In2Ga5AlP8 (P3m1), neutral P vacancy (site 6 of 8), 48-atom cell, from the pure elements
functional: DFT (r2SCAN)
formation energy: 3.54 eV